DFT results

Q: What does DFT (PBEsol) give for a (0001) slab of hexagonal tricopper silicide (Cu₃Si) (P6₃/mmc, hexagonal) (film thickness 10.2 Å)?
A: The surface energy is 1.33 J/m2.

Q: What does DFT (PBEsol) give for a (100) slab of monoclinic ScCuSSe (C2/m, monoclinic) (film thickness 6.2 Å)?
A: The surface energy is 0.37 J/m2.

Q: What does HSEsol give for a (110) slab of tetragonal Sc₄RhGa₃ (P4/mmm, tetragonal) (film thickness 7.0 Å) (remark: doubtful: it includes the strain energy of another functional's geometry)?
A: The surface energy is 1.50 J/m2.

Q: What does EAM (force field) give for a (101̄1) slab of rhombohedral Zr₆Fe₇ (R3̄m, rhombohedral) (film thickness 4.2 Å)?
A: The surface energy is 2.64 J/m2.